DFT results

| crystal | system | theory | remark | result |
|---|---|---|---|---|
| Mo(110) whose terrace holds 5.4 Cl atoms per nm² | etch step *MoOCl2 + *Cl → MoOCl3(g) (the Mo is an adatom, and takes Cl from the terrace), surface unit cell of 1.12 nm² | r2SCAN+rVV10 | not checked against measurements | energy change to the adsorbed product in its lowest-energy binding mode found -0.06 eV |
| reaction Si2Cl6* → 2 SiCl3* on Si-terminated C54-TiSi2(111) | - | optB88-vdW//rev-vdW-DF2 | not checked against measurements | reaction energy for separately adsorbed reactants and products -1.13 eV |
| hydrogenated amorphous silicon carbide (SiC:H) with 42% H (modelled as Si40C44H60) | reaction Si-Si + HCl → Si-Cl + H-Si of one molecule with one Si-Si bond, at one 2.49 Å bond picked for a low product, with the attacked Si bonded to 1 H, 2 C and 1 Si, and the leaving Si to 3 C and 1 Si at angles of 98°, 107° and 135° to the bond | PBE0-D3(BJ) on r2SCAN+rVV10 geometries | the same calculation in r2SCAN+rVV10 missed its lab check on reaction energies; the glass is a bond-switching model | E(product) − E(empty glass) − E(free molecule) -1.00 eV |
| the reaction SiCl2CH3* → SiClCH3* + Cl* on Si-terminated NbSi2(10-12) | - | r2SCAN+rVV10//rev-vdW-DF2 | not checked against measurements | reaction energy for separately adsorbed reactants and products -0.46 eV |
| Cu<sub>2</sub>O(100) model of the Cu native oxide, with 5.6 bridging OH sites per nm² | reaction C4H12NOSi* + H* → C4H13NOSi at a full inhibitor layer of bis(dimethylamino)dimethylsilane (bound by SiMe2(NMe2)2 + H* → SiC4H12N* + C2H7N; 1.4 per nm²), 1.43 nm² surface unit cell | r2SCAN+rVV10 | this method missed its lab check on layers' densities and losses | E<sub>rxn</sub>, adsorbed final state 1.80 eV |
| the reaction Si2H6* → SiH3SiH2* + H* on Si-terminated tetragonal MoSi2(112) precovered with 7.3 O per nm² | 1.24 nm² cell | RPBE//rev-vdW-DF2 | not checked against measurements; the surface itself rearranges; the layer rearranges into a lower form than its reference; the layer has a lower arrangement that the search missed; may include a further rebuilding of the surface | reaction energy for separately adsorbed reactants and products -0.84 eV |
| the reaction CH2C(C)O* → CH2CO* + C* on Rh(111) | - | optB88-vdW//rev-vdW-DF2 | not checked against measurements | reaction energy for separately adsorbed reactants and products -0.27 eV |
| hydroxylated monoclinic ZrO2(-111), with 4.5 bridging OH per nm² | reaction [C4H10O3P]H* + MoO2Cl2 → [C4H10O3P]MoO2Cl* + HCl at a full inhibitor layer of butylphosphonic acid (bound by BuPO3H2 + OH* → PC4H10O3* + H2O; 4.5 per nm²), 1.33 nm² cell | ωB97M-V//r2SCAN+rVV10 | not checked against measurements; a chelated product may be lower; the reference layer relaxed to a lower form | reaction energy to the adsorbed products, relative to the separated reactants -0.39 eV |
| W(110) whose terrace holds 0.9 Cl atoms per nm² | etch step *WO + *Cl → WOCl(g) (the W is an adatom, and takes Cl from the terrace), surface unit cell of 1.13 nm² | r2SCAN+rVV10 | not checked against measurements; the open-shell product is less sure | ΔE<sub>rxn</sub> including desorption of the products 6.16 eV; product desorption energy 5.31 eV; E<sub>des</sub> (from the most stable adsorbed form found) 6.73 eV |
| clean (111) surface of copper | reaction C6H6 → C6H5* + H* (by C-H scission), 0.88 nm² surface unit cell | rev-vdW-DF2//r2SCAN+rVV10 | not checked against measurements | reaction energy to the adsorbed products, relative to the separated reactants 0.43 eV |
| splitting of chemisorbed SiCl<sub>2</sub>I<sub>2</sub> into adsorbed SiClI<sub>2</sub> and a chlorine adatom on Si-terminated TaSi<sub>2</sub>(10-12) | - | optB88-vdW//rev-vdW-DF2 | not checked against measurements | reaction energy for separately adsorbed reactants and products -1.31 eV |
| reaction Ni(EtCp)* → Ni* + (EtCp)* on Ni(111) | - | RPBE//rev-vdW-DF2 | this method puts whole depositions too far uphill | reaction energy for separately adsorbed reactants and products 0.85 eV |
| reaction Ru(cyclo[C(C(CH3)2)CHCHC(CH3)CHCH])(tmm)* → Ru(tmm)* + cyclo[C(C(CH3)2)CHCHC(CH3)CHCH]* on Ru(0001) | tmm: trimethylenemethane | rev-vdW-DF2 | this method puts whole depositions too far uphill | reaction energy for separately adsorbed reactants and products -0.51 eV |
| the reaction Ir(EtCp)* → Ir* + (EtCp)* on Ir(211) | - | RPBE//rev-vdW-DF2 | this method puts whole depositions too far uphill | reaction energy for separately adsorbed reactants and products 0.04 eV |
| dissociation of adsorbed Mo(CO)6 into adsorbed Mo(CO)5 and CO on the Si-terminated Mo3Si(110) surface | - | RPBE//rev-vdW-DF2 | this method puts whole depositions too far uphill; a bond is so stretched that an adsorbate may be little more than its pieces | reaction energy for separately adsorbed reactants and products -1.06 eV |
| bare TiN(100) surface | reaction [C2H6N]* + Mo(PhEt)2 → [C2H6N]Mo(PhEt)* + PhEt (Mo(PhEt)2 = bis(ethylbenzene)molybdenum) at a full inhibitor layer of bis(dimethylamino)dimethylsilane (bound by SiMe2(NMe2)2 → SiC4H12N* + C2H6N*; 1.1 per nm²), less one molecule per cell,, 1.78 nm² surface unit cell | r2SCAN+rVV10 | not checked against measurements; a structure isn't fully relaxed | reaction energy to the adsorbed products, relative to the separated reactants -1.44 eV |
| amorphous Al<sub>2</sub>O<sub>3</sub> with 7.2×10¹⁴ OH/cm² | reaction [C2H3O2]* + MoCp2H2 → H* + [C2H3O2]MoH(C5H5)2* (MoCp2H2 = bis(cyclopentadienyl)dihydridomolybdenum) at a full inhibitor layer of acetic acid (bound by AcOH + OH* → C2H3O2* + H2O; 5.4 per nm²), 1.11 nm² surface unit cell | HSE06-D3(BJ)//r2SCAN+rVV10 | not checked against measurements; one patch of a glass that a learned potential made; other bonds change too; the reference layer relaxed to a lower form; the slab has a lower form | reaction energy to the adsorbed products, relative to the separated reactants 1.42 eV |
| amorphous SiO<sub>2</sub> with 4.1×10¹⁴ OH/cm² | reaction O-H* + HfI4 → O-HfI3* + HI at a full inhibitor layer of acetic acid (bound by AcOH + OH* → C2H3O2* + H2O; 3.4 per nm²), 1.45 nm² surface unit cell | ωB97M-V//r2SCAN+rVV10 | not checked against measurements; one patch of a glass that a learned potential made; the slab has a lower form | reaction energy to the adsorbed products, relative to the separated reactants -1.39 eV; E(separated products) − E(separated reactants) -0.86 eV |
| splitting of chemisorbed CH<sub>3</sub>C(C)CH<sub>2</sub> into adsorbed CH<sub>3</sub>C(C)CH and a hydrogen adatom on Al-terminated Al<sub>3</sub>Ti(110) | - | RPBE//rev-vdW-DF2 | not checked against measurements | reaction energy for separately adsorbed reactants and products 0.13 eV |
| amorphous MoO<sub>3</sub>, OH coverage 4.1 nm⁻² (native MoOx model) | reaction O-H* + Hf(NMe2)4 → O-Hf(NMe2)3* + HNMe2 (Hf(NMe2)4 = tetrakis(dimethylamido)hafnium) at a full inhibitor layer of ethanol (bound by EtOH + OH* → C2H5O* + H2O; 3.4 per nm²), less one molecule per cell,, 1.46 nm² surface unit cell | rev-vdW-DF2//r2SCAN+rVV10 | not checked against measurements; may be too low, as electrons probably enter the slab's coarsely sampled conduction band; one patch of a glass that a learned potential made | reaction energy to the adsorbed products, relative to the separated reactants -2.65 eV; E(separated products) − E(separated reactants) -1.63 eV |
| hydrogenated amorphous silicon carbonitride (SiCN:H) with 39% H (modelled as Si36N22C28H54) | reaction Si-H + HBr → Si-Br + H2 of one molecule with one Si-H bond, at one 1.5 Å bond picked as typical, with the attacked Si bonded to 1 H, 1 N and 2 C, and the leaving H to 1 Si | PBE0-D3(BJ) on r2SCAN+rVV10 geometries | the same calculation in r2SCAN+rVV10 missed its lab check on reaction energies; the glass is a bond-switching model | E<sub>products</sub> − E<sub>reactants</sub> (free molecule and empty glass as reactants, byproduct removed to the gas phase) -1.05 eV |
| the reaction Al(CH3)3Cl* → Al(CH3)2Cl* + CH3* on Al/Ir-terminated IrAl(110) | - | r2SCAN+rVV10//rev-vdW-DF2 | this method puts whole depositions too far uphill | reaction energy for separately adsorbed reactants and products -1.02 eV |
| amorphous Ta<sub>2</sub>O<sub>5</sub> with 4.7 × 10¹⁴ OH groups/cm² | reaction O-H* + HfCl4 → O-HfCl3* + HCl (first ligand exchange), 1.27 nm² surface cell | r2SCAN+rVV10 | not checked against measurements; one patch of a glass that a learned potential made; other bonds change too | net energy change from isolated reactants to isolated products -1.52 eV; desorption energy of the gas-phase product 0.30 eV |
| the reaction PH3* → PH2* + H* on Si-terminated MnP-type RhSi(011) (axes b < a < c) | - | optB88-vdW//rev-vdW-DF2 | not checked against measurements | reaction energy for separately adsorbed reactants and products -0.30 eV |